When hydroxylated MgO(111), with 13.1 bridging OH per nm², after replacing 13.1 OH per nm² by Cl (0.92 nm² cell) is calculated with rev-vdW-DF2//r²SCAN+rVV10 (remark: a rebuilt layer, which a real surface needn't reach), the shift of the vacuum level from the unmodified surface (against the potential deep in the slab) is 4.10 eV.
When the 4H-SiC(0001) surface with every top Si atom bearing one H, once 12.2 H/nm² have been adsorbed (A = 0.98 nm² per surface cell) is calculated with r²SCAN+rVV10 (remark: a rebuilt layer, which a real surface needn't reach; on the hexagonally stacked one of this polytype's two terraces; this method missed its lab check on level shifts), the shift of the vacuum level from the unmodified surface (against the potential deep in the slab) is -0.57 eV.
We ran rev-vdW-DF2//r²SCAN+rVV10 on partially Br-exchanged GaN(10-10) (4.1 NH<sub>2</sub> per nm² replaced by Br), originally with one NH<sub>2</sub> on each top Ga and one H on each top N (A = 0.99 nm² per surface cell) and found that its shift of the vacuum level from the unmodified surface (against the potential deep in the slab) is 0.81 eV.
When initially bare tetragonal SrTiO3(001), SrO-ended, after adsorbing 9.9 HCl per nm² (1.21 nm² cell) is calculated with RPBE//r²SCAN+rVV10 (remark: a rebuilt layer, which a real surface needn't reach), the shift of the vacuum level from the unmodified surface (against the potential deep in the slab) is 4.30 eV.
When a rearranged hexagonal La<sub>2</sub>O<sub>3</sub>(0001) surface, hydroxylated with OH groups, with 7.5 Br/nm² substituted one-for-one for OH (A = 1.20 nm² per surface cell) is calculated with RPBE//r²SCAN+rVV10 (remark: a rebuilt layer, which a real surface needn't reach), the shift of the vacuum level from the unmodified surface (against the potential deep in the slab) is 1.98 eV.
We ran HSE06//r²SCAN+rVV10 on the initially clean, siloxane-terminated α-quartz SiO<sub>2</sub>(0001) surface after adsorption of 4.9 HF molecules per nm² (A = 1.44 nm² per surface cell) (remark: a rebuilt layer, which a real surface needn't reach) and found that its shift of the vacuum level from the unmodified surface (against the potential deep in the slab) is -0.01 eV.
We ran RPBE//r²SCAN+rVV10 on the previously adsorbate-free (111) face of Cu<sub>2</sub>O loaded with 0.8 HCl per square nanometer (A = 1.24 nm² per surface cell) (remark: a rebuilt layer, which a real surface needn't reach; its electronic state is in doubt) and found that its shift of the vacuum level from the unmodified surface (against the potential deep in the slab) is 0.08 eV.
When clean adatom/rest-atom reconstructed Si(111)-(2×2) after uptake of 7.8 HCl/nm² (A = 1.53 nm² per surface cell) is calculated with HSE06//r²SCAN+rVV10 (remark: a rebuilt layer, which a real surface needn't reach; r2SCAN+rVV10 missed its lab check on level shifts), the shift of the vacuum level from the unmodified surface (against the potential deep in the slab) is 0.77 eV.
When an originally bare rutile-type SnO<sub>2</sub>(110) slab with 7.0 O nm⁻² removed and 2 Br added in place of each (A = 1.29 nm² per surface cell) is calculated with rev-vdW-DF2//r²SCAN+rVV10 (remark: a rebuilt layer, which a real surface needn't reach; sensitive to the slab's thickness), the shift of the vacuum level from the unmodified surface (against the potential deep in the slab) is -0.17 eV.
We ran RPBE//r²SCAN+rVV10 on an amorphous HfO<sub>2</sub> surface with an initial OH density of 6.7 nm⁻², after uptake of 0.8 HF nm⁻² (A = 1.20 nm² per surface cell) (remark: a rebuilt layer, which a real surface needn't reach; one patch of a glass that a learned potential made) and found that its shift of the vacuum level from the unmodified surface (against the potential deep in the slab) is 0.08 eV.
We ran HSE06//r²SCAN+rVV10 on partially Cl-substituted Ge(111):H (one H per top Ge atom, 4.8 H nm⁻² exchanged for Cl) (A = 1.25 nm² per surface cell) (remark: r2SCAN+rVV10 missed its lab check on level shifts) and found that its shift of the vacuum level from the unmodified surface (against the potential deep in the slab) is 1.42 eV.
When O/GaAs(110) with 8.9 O atoms nm⁻² adsorbed on the originally clean surface (A = 1.35 nm² per surface cell) is calculated with HSE06//r²SCAN+rVV10 (remark: a rebuilt layer, which a real surface needn't reach; r2SCAN+rVV10 missed its lab check on level shifts), the shift of the vacuum level from the unmodified surface (against the potential deep in the slab) is 0.14 eV.
When initially clean amorphous InGaZnO<sub>4</sub> with 7.7 O atoms per nm² each replaced by 2 Cl (A = 1.16 nm² per surface cell) is calculated with HSE06//r²SCAN+rVV10 (remark: a rebuilt layer, which a real surface needn't reach; one patch of a glass that a learned potential made), the shift of the vacuum level from the unmodified surface (against the potential deep in the slab) is 1.92 eV.
When initially bare rutile TiO2(110), after replacing 0.9 O per nm² by S (A = 1.15 nm² per surface cell) is calculated with r²SCAN+rVV10 (remark: sensitive to the slab's thickness), the shift of the vacuum level from the unmodified surface (against the potential deep in the slab) is 0.14 eV.
We ran RPBE//r²SCAN+rVV10 on an amorphous Si<sub>3</sub>N<sub>4</sub> model with F and NH, rearranged, after 1.7 HF per square nanometre have adsorbed (A = 1.16 nm² per surface cell) (remark: a rebuilt layer, which a real surface needn't reach; one patch of a glass that a learned potential made) and found that its shift of the vacuum level from the unmodified surface (against the potential deep in the slab) is -0.35 eV.
We ran RPBE//r²SCAN+rVV10 on the initially bare bixbyite Y<sub>2</sub>O<sub>3</sub>(111) surface after replacement of 3.1 O/nm² with Br (2 Br per O replaced) (A = 1.94 nm² per surface cell) (remark: a rebuilt layer, which a real surface needn't reach) and found that its shift of the vacuum level from the unmodified surface (against the potential deep in the slab) is 1.56 eV.
When HF-treated Al<sub>2</sub>O<sub>3</sub>(1-102) (alpha phase, bare before treatment, 4.1 molecules adsorbed per nm²) (A = 1.22 nm² per surface cell) is calculated with HSE06//r²SCAN+rVV10, the shift of the vacuum level from the unmodified surface (against the potential deep in the slab) is 1.46 eV.